First-principles data

PBEsol run on LaNbO4 (space group P2/c), neutral interstitial Cu (Cu_{i}), 24-atom supercell, elemental reference states finished: energy of formation = 3.33 eV
PBEsol run on AsP5Y6 (space group C2/m), neutral P vacancy (V_{P}) (site 1 of 3), 36-atom supercell, elemental reference states finished: energy of formation = 3.23 eV